amorphous SiO2 with 4.1 F per nm², ligand transfer F* + HCl → Cl* + HF, which hands Cl to a top Si atom (originally bonded to 3 O and 1 F), 1.45 nm² cell
functional: ωB97M-V//r²SCAN+rVV10
remark: r2SCAN+rVV10 missed its lab check on barriers; one patch of a glass that a learned potential made
activation barrier (from the adsorbed state): 2.01 eV
transition-state energy (relative to the separated reactants): 1.73 eV
reverse barrier (from the adsorbed products): 1.49 eV
overall barrier (largest rise from any state to a later one, desorption included): 2.01 eV

H-passivated Si(001)-(2×1) with nonrebonded SB step edges, reaction SnCl4(g) + H* → SnCl3* + HCl(g) (exchange with a surface group; the two bonds swap partners) at a surface Si atom at a step's edge, surface cell area 4.73 nm²
functional: rev-vdW-DF2//r²SCAN+rVV10
remark: not checked against measurements
activation barrier (from the adsorbed state): 1.51 eV
transition-state energy (relative to the separated reactants): 1.14 eV
reverse barrier (from the adsorbed products): 1.49 eV
overall barrier (largest rise from any state to a later one, desorption included): 1.51 eV

amorphous HfO2 with 6.7 OH/nm², reaction O-H* + MoCl5 → O-MoCl4* + HCl at a full inhibitor layer of ethanol (bound by EtOH + OH* → C2H5O* + H2O; 5.9 per nm²), less one molecule per cell,, 1.19 nm² surface unit cell
functional: r²SCAN+rVV10
remark: not checked against measurements; from a constrained structure, not a true saddle; its electronic state is in doubt; one patch of a glass that a learned potential made
activation barrier (from the adsorbed state): 0.33 eV

Si0.5Ge0.5(100)-(2×1) slab with one H adsorbed on each atom of the surface dimers, reaction Si-H* + HfCl4 → Si-Cl* + HfHCl3, 1.22 nm² surface unit cell
functional: ωB97M-V//r²SCAN+rVV10
remark: r2SCAN+rVV10 missed its lab check on barriers; one random arrangement of the alloy
activation barrier (from the adsorbed state): 1.24 eV
transition-state energy (relative to the separated reactants): 0.61 eV

TiN(100) (clean surface), reaction [C6H6N]* + Ru(tmm)(CO)3 → [C6H6N]Ru(tmm)(CO)2* + CO (Ru(tmm)(CO)3 = tricarbonyl(trimethylenemethane)ruthenium) at a full inhibitor layer of aniline (bound by aniline → C6H6N* + ½ H2; 4.5 per nm²), 1.78 nm² surface unit cell
functional: r²SCAN+rVV10
remark: not checked against measurements; from a constrained structure, not a true saddle; its electronic state is in doubt
activation barrier (from the adsorbed state): 5.72 eV

Ti(0001) whose terrace holds 0.8 F atoms per nm², etch step *TiF3 + *F → TiF4(g) (the Ti is an adatom, and takes F from the terrace), surface unit cell of 1.19 nm²
functional: RPBE//r²SCAN+rVV10
remark: not checked against measurements; a higher saddle may lie on the way; its electronic state is in doubt; r2SCAN+rVV10's magnetism here may be an artefact
activation barrier: 0.56 eV
reverse barrier (from the adsorbed products): 0.17 eV
overall barrier (largest rise from any state to a later one, desorption included): 2.31 eV

a-Si3N4 with 4.3 NH2/nm² and 4.3 NH/nm², reaction N-H* + HfCl4 → N-HfCl3* + HCl, 1.16 nm² surface unit cell
functional: ωB97M-V//r²SCAN+rVV10
remark: r2SCAN+rVV10 missed its lab check on barriers; its edge-sharing tetrahedra may be unusually reactive; one patch of a glass that a learned potential made; the slab has a lower form
activation barrier (from the adsorbed state): 0.97 eV
transition-state energy (relative to the separated reactants): -1.33 eV

amorphous Al2O3 with 7.2 OH/nm², reaction BuCCH → C6H9* + H* (by C-H scission; BuCCH = 1-hexyne), 1.11 nm² surface unit cell
functional: HSE06-D3(BJ)//r²SCAN+rVV10
remark: r2SCAN+rVV10 missed its lab check on barriers; a lower path may exist; includes a surface proton's move; one patch of a glass that a learned potential made; the slab has a lower form
activation barrier (from the adsorbed state): 1.42 eV